Co_2 adsorbed on TMS-functionalized α-cristobalite SiO2(101) (2.4 O-TMS and 2.4 OH groups per nm²), most stable configuration found, no reaction with the surface / HSE06+D3(BJ)//r2SCAN+rVV10 (remark: the same calculation in r2SCAN+rVV10 missed its lab check; an atom lies within the surface; rests on an intact structure that is metastable against reacting with the surface) / average binding energy per atom of the supported cluster, free-atom reference (positive = bound): 1.23 eV